| formula | symmetry | case | method | remark | result |
|---|---|---|---|---|---|
| sapphire (Al₂O₃) | - | F_{O}, net magnetization 0 μB (q = +1), 1 μB (q = 0) | DD-r2SCAN | one charge is never the lowest (negative U); such values missed their lab check | vertical photoionization energy (electron release from charge 0) 3.77 eV; vertical emission energy if radiative (hole capture at charge 0) 6.38 eV |
| m-HfO₂ | - | Oᵢ-Hᵢ associate, net spin moment: 1 μB for charge -2, 0 μB for charge -3, metastable defect configuration for charge -3 | HSE06 | one charge is never the lowest (negative U); the pair isn't bound at some charges; such energies were too low in their lab check | vertical photoionization energy (electron release from charge -3) 4.78 eV |
| rutile O₂Ti | - | Tc_{Ti}, net magnetization 3 μB (q = 0), 2 μB (q = -1) | DD-r2SCAN | depends on the cell's size; such values missed their lab check | vertical photoionization energy (electron release from charge -1) 1.29 eV |
| bixbyite In₂O₃ | - | V_{In}-Zn_{In} associate, In sites with 6 O ligands, mean bond length 2.18 Å, and 6 O ligands, mean bond length 2.19 Å, net spin moment 2 μB when the charge is 0 and 1 μB when it is -1 | HSE06 | such energies were too low in their lab check | vertical photoionization energy (electron release from charge -1) 2.29 eV |
| 3C-SiC | F-43m | interstitial N, net spin 1 μB at charge 0 and 0 μB at charge -1 | HSE06 | a lower electronic state was found; such energies were too low in their lab check | vertical photoionization energy (electron release from charge -1) 0.85 eV; vertical emission energy if radiative (hole capture at charge -1) 1.38 eV |
| hexagonal La2O3 | P-3m1 | N on O's site, net spin 1 μB at charge +6 and 0 μB at charge +5, in a metastable form at charge +5 | DD-r2SCAN | it has rearranged away from the named sites; one charge is never the lowest (negative U); an unsure charge correction; the host also self-traps holes; such values missed their lab check | vertical photoionization energy (hole release from charge +6) 2.61 eV |
| β-Ga₂O₃ | C2/m | Ca_{Ga}, Ga site with 6 O ligands, mean bond length 2.00 Å, net spin moment 1 μB when the charge is 0 and 0 μB when it is -1 | r2SCAN | the host also self-traps holes; such energies were too low in their lab check | vertical photoionization energy (hole release from charge 0) 0.58 eV |
| diamond-cubic Ge | - | C_{Ge}-C_{Ge} associate, net magnetization 1 μB (q = -1), 0 μB (q = -2) | HISS | the spin is unsure; the pair isn't bound at some charges; such values missed their lab check | vertical photoionization energy (electron release from charge -2) 0.34 eV; vertical emission energy if radiative (hole capture at charge -2) 0.72 eV |
| low quartz (O₂Si) | - | V_{Si}-Zr_{Si} associate, net spin moment: 0 μB for charge -2, 1 μB for charge -3, metastable defect configuration for charge -2 | DD-r2SCAN | it has rearranged away from the named sites; the same atoms are lower as another defect; a lower electronic state was found; one charge is never the lowest (negative U); an unsure charge correction; such values missed their lab check | vertical photoionization energy (electron release from charge -3) 8.32 eV; vertical emission energy if radiative (hole capture at charge -3) 2.26 eV |
| zinc-blende AsGa | - | V_{As}-O_{As} associate, net magnetization 0 μB (q = 0), 1 μB (q = -1) | HSE06 | one charge is never the lowest (negative U); the same atoms are lower as another defect; such energies were too low in their lab check | vertical photoionization energy (electron release from charge -1) 0.51 eV; vertical emission energy if radiative (hole capture at charge -1) 0.84 eV |
| β-N₄Si₃ | - | V_{N}-Ti_{Si} associate, N site with 3 Si ligands, mean bond length 1.74 Å, net spin moment 1 μB when the charge is -2 and 2 μB when it is -3 | r2SCAN | the spin is unsure; such energies were too low in their lab check | vertical photoionization energy (electron release from charge -3) 0.78 eV; vertical emission energy if radiative (hole capture at charge -3) 4.20 eV |
| hexagonal GeO₂ | - | F_{O}, net magnetization 0 μB (q = +1), 1 μB (q = 0) | HISS | one charge is never the lowest (negative U); such values missed their lab check | vertical photoionization energy (electron release from charge 0) 4.09 eV; vertical emission energy if radiative (hole capture at charge 0) 2.83 eV |
| HfO₄Zr | Pc | S_{O}, O site, 2 Hf + 1 Zr neighbours at a mean 2.11 Å, net moment 1 μB at charge +3 and 0 μB at charge +2, metastable form at charge +2 | HSE06 | one charge is never the lowest (negative U); the host also self-traps holes; such energies were too low in their lab check | vertical photoionization energy (hole release from charge +3) 2.53 eV |